Formula, Space group, Method, Result
C7H10O5, P1, r²SCAN+rVV10, number of electrons in occupied 2p states per C atom 2.6; occupied C 2p band centre relative to the VBM -5.12 eV; number of electrons in occupied 1s states per H atom 0.6; occupied H 1s band centre relative to the VBM -5.42 eV; number of electrons in occupied 2p states per O atom 4.6; occupied O 2p band centre relative to the VBM -3.65 eV
TiRhPtCu intermetallic, "F-43m, #216", r²SCAN, number of electrons in occupied 3d states per Ti atom 2.7; centroid of the occupied Ti 3d PDOS (EF = 0) -3.10 eV; number of electrons in occupied 4d states per Rh atom 8.4; centroid of the occupied Rh 4d PDOS (EF = 0) -3.00 eV; number of electrons in occupied 5d states per Pt atom 9.0; centroid of the occupied Pt 5d PDOS (EF = 0) -4.33 eV
La2Ni2Ag3 intermetallic, "C2/m, #12", r²SCAN, number of electrons in occupied 4d states per Ag atom 9.8; centroid of the occupied Ag 4d PDOS (EF = 0) -5.11 eV
cuprous phosphate, "I-42m, #121", r²SCAN, number of electrons in occupied 3d states per Cu atom 9.9; centroid of the occupied Cu 3d PDOS (EF = 0) -1.02 eV; number of electrons in occupied 3p states per P atom 1.1; centroid of the occupied P 3p PDOS (EF = 0) -8.67 eV; number of electrons in occupied 2p states per O atom 5.1; centroid of the occupied O 2p PDOS (EF = 0) -6.64 eV
Zr2MnFe intermetallic, "P4/mmm, #123", r²SCAN, number of electrons in occupied 4d states per Zr atom 3.2; centroid of the occupied Zr 4d PDOS (EF = 0) -1.98 eV; number of electrons in occupied 3d states per Mn atom 5.6; centroid of the occupied Mn 3d PDOS (EF = 0) -2.72 eV; number of electrons in occupied 3d states per Fe atom 6.9; centroid of the occupied Fe 3d PDOS (EF = 0) -1.78 eV
lithium barium neptunium fluoride (Li2BaNpF8), "C2, #5", r²SCAN+U, number of electrons in occupied 5p states per Ba atom 5.9; occupied Ba 5p band centre relative to the VBM -10.03 eV; number of electrons in occupied 6d states per Np atom 1.2; occupied Np 6d band centre relative to the VBM -4.23 eV; number of electrons in occupied 5f states per Np atom 3.5; occupied Np 5f band centre relative to the VBM -0.84 eV
Ca4Ag2Au intermetallic, "R-3m, #166", r²SCAN, number of electrons in occupied 4d states per Ag atom 9.9; centroid of the occupied Ag 4d PDOS (EF = 0) -5.22 eV; number of electrons in occupied 5d states per Au atom 9.8; centroid of the occupied Au 5d PDOS (EF = 0) -4.70 eV
Ba6Bi2SbAt3, C2/m, r²SCAN+rVV10, number of electrons in occupied 5p states per Ba atom 6.0; occupied Ba 5p band centre relative to the VBM -13.38 eV; number of electrons in occupied 6s states per Bi atom 1.8; occupied Bi 6s band centre relative to the VBM -8.93 eV; number of electrons in occupied 6p states per Bi atom 5.0; occupied Bi 6p band centre relative to the VBM -0.39 eV
Ce3CuGeS7, P63, r²SCAN, number of electrons in occupied 5d states per Ce atom 1.7; number of electrons in occupied 4f states per Ce atom 1.2; occupied Ce 4f band centre relative to the VBM -0.25 eV; number of electrons in occupied 3d states per Cu atom 9.7; occupied Cu 3d band centre relative to the VBM -2.56 eV; number of electrons in occupied 4s states per Ge atom 1.2
indium rhodium oxide (In2Rh3O8), "C2/m, #12", r²SCAN, number of electrons in occupied 5s states per In atom 0.6; centroid of the occupied In 5s PDOS (EF = 0) -5.90 eV; number of electrons in occupied 5p states per In atom 0.7; centroid of the occupied In 5p PDOS (EF = 0) -5.06 eV; number of electrons in occupied 4d states per Rh atom 7.2; centroid of the occupied Rh 4d PDOS (EF = 0) -2.75 eV
iron technetium fluoride (FeTc2F8), "P-1, #2", r²SCAN+U, number of electrons in occupied 3d states per Fe atom 6.1; occupied Fe 3d band centre relative to the VBM -3.26 eV; number of electrons in occupied 4d states per Tc atom 4.9; occupied Tc 4d band centre relative to the VBM -4.07 eV; number of electrons in occupied 2p states per F atom 5.6; occupied F 2p band centre relative to the VBM -5.29 eV
Sr2Mg2Pt intermetallic, "C2/c, #15", r²SCAN, number of electrons in occupied 5d states per Pt atom 9.5; centroid of the occupied Pt 5d PDOS (EF = 0) -3.07 eV
Ca2MnIr4Ga3 intermetallic, "P-4m2, #115", r²SCAN, number of electrons in occupied 4p states per Ga atom 2.4; centroid of the occupied Ga 4p PDOS (EF = 0) -3.26 eV
WNiLa3O6S3, "P63/m, #176", r²SCAN, number of electrons in occupied 5d states per La atom 1.2; centroid of the occupied La 5d PDOS (EF = 0) -4.01 eV; number of electrons in occupied 4f states per La atom 0.2; centroid of the occupied La 4f PDOS (EF = 0) -2.97 eV; number of electrons in occupied 3d states per Ni atom 8.5; centroid of the occupied Ni 3d PDOS (EF = 0) -2.87 eV
K2AuBi, Cmcm, r²SCAN+rVV10, number of electrons in occupied 3p states per K atom 6.0; occupied K 3p band centre relative to the VBM -14.82 eV; number of electrons in occupied 5d states per Au atom 9.8; occupied Au 5d band centre relative to the VBM -3.60 eV; number of electrons in occupied 6s states per Bi atom 1.8; occupied Bi 6s band centre relative to the VBM -10.21 eV
Ti2MoIr intermetallic, "Fm-3m, #225", r²SCAN, number of electrons in occupied 3d states per Ti atom 2.8; centroid of the occupied Ti 3d PDOS (EF = 0) -1.93 eV; number of electrons in occupied 4d states per Mo atom 5.6; centroid of the occupied Mo 4d PDOS (EF = 0) -1.60 eV; number of electrons in occupied 5d states per Ir atom 7.9; centroid of the occupied Ir 5d PDOS (EF = 0) -3.36 eV